First-principles data

When NpO3F2 in C2/m, monoclinic is calculated with r2SCAN+rVV10, the n-type DOS effective mass is 46 m₀, the effective density of states in the conduction band at 300 K is 7.7e+21 per cm³, the energy offset of the second conduction band from the first is 0.00 eV, the m_h* is 17 m₀, the m_h* (DOS) is 18 m₀ and the effective density of states at the valence band edge at 300 K is 1.9e+21 per cm³.

When Zr2At3Cl3 in Amm2, orthorhombic is calculated with r2SCAN+rVV10 shifted to the HSE06 gap, the E_onset (direct absorption, α = 10/μm) is 0.87 eV and the ideal solar cell efficiency for a 0.5 μm thick absorber with direct absorption only is 21.6 %.